At the PBE level, monoclinic InScAl₂O₆ (No. 14) shows a mean distance from In to its 4 nearest neighbours of 2.130 Å.

According to r2SCAN, monoclinic ScIn₃O₆ (No. 8) has a mean distance from In to its 4 nearest neighbours of 2.140 Å.

According to PBE, monoclinic AlIn₃PAs₃ (No. 6) has a mean distance from In to its 4 nearest neighbours of 2.644 Å and a mean distance from Al to its 4 nearest neighbours of 2.483 Å.

At the PBEsol level, monoclinic InAl₂N₃ (No. 8) shows a mean distance from In to its 4 nearest neighbours of 2.106 Å.

According to r2SCAN, monoclinic AlIn₅P₂As₃Sb (No. 8) has a mean distance from In to its 4 nearest neighbours of 2.646 Å and a mean distance from Al to its 4 nearest neighbours of 2.488 Å.

At the PBE level, monoclinic Al₃InB₂P₂As₄ (No. 5) shows a mean distance from In to its 4 nearest neighbours of 2.544 Å and a mean distance from Al to its 4 nearest neighbours of 2.402 Å.

According to PBEsol, monoclinic YInGa₄Al₂N₈ (No. 6) has a mean distance from In to its 4 nearest neighbours of 2.108 Å and a mean distance from Y to its 4 nearest neighbours of 2.166 Å.

According to PBEsol, triclinic B₆AlInP₄As₄ (No. 1) has a mean distance from In to its 4 nearest neighbours of 2.459 Å.